Computed values

Crystal & Case & Theory & Remark & Energy relative to the polar Pca21 phase [meV per formula unit] \\
\hline
La+Ta co-substituted HfO2 with the tetragonal P42/nmc structure (cation-site fractions: 3.12% La, 3.12% Ta) & fully relaxed, single Hf30LaTaO64 SQS & LDA & the same calculation in r2SCAN+rVV10 missed its lab check; the tetragonal cell is distorted, and is tetragonal only on average & 57.3 \\
vacancy-compensated antipolar Pbca-HfO2 (6.25 cation% Y, 3.12 cation% Ce, 1.56% of O sites vacant) & fully relaxed, single Hf29Y2CeO63 SQS & r2SCAN & not checked against measurements & -7.4 \\